Formula & Space group & System & Method & Remark & Average electron effective mass [mₑ] \\
\hline
ZnSnO$_{2}$ & P4mm, No. 99 & - & LDA (VWN) & doubtful & 0.33 \\
ordered Ba$_{0.5}$Sr$_{0.5}$TiO$_{3}$ & Fm-3m, No. 225 & +1.5% biaxial strain in (001), no Poisson relaxation & DFT-PBEsol & - & 0.58 \\